First-principles data

Within DFT (r2SCAN), Cu4AgPt2 (R3m, No. 160) is found to have a volume of 13.6 Å³/atom.